RbLaZnTe₃ (C2/m) by r2SCAN → net magnetic moment 0.0 μB per atom